Computed values

Q: What does r²SCAN+U give for the (001) surface of Co3AsO8 [C2/m] (ending in half a plane of As over 3 O)?
A: The energy of occupied surface states above the valence band maximum is 0.10 eV, the depth of empty surface states below the conduction band minimum is 0.38 eV and the isotropic surface stress f (tensile positive) is 0.0 N/m.

Q: What does HSE give for a Bi monovacancy in Ti₂Ir₂BiAs [Pm, No. 6] (site 1a at 0.49 0 0.01)?
A: The (+/0) donor level above the valence band is 0.40 eV, the (+/0) donor level below the conduction band is 0.84 eV, the (0/-) acceptor level above the valence band is 0.57 eV, the (0/-) acceptor level below the conduction band is 0.67 eV, the (-/2-) double acceptor level above the valence band is 0.86 eV and the (-/2-) double acceptor level below the conduction band is 0.38 eV.

Task: estimate the r²SCAN with HSE06 band edges result for Ho on Cu's site in Cu2ZnGeSe2S2 [Pmn21] (in the growth that favours it most).
Answer: formation energy ΔEf with the Fermi level at the center of the bandgap 2.76 eV

Task: estimate the r²SCAN result for the (111) surface of Co2MnGe [Fm-3m] (ending in Co over Ge).
Answer: workfunction 3.7 eV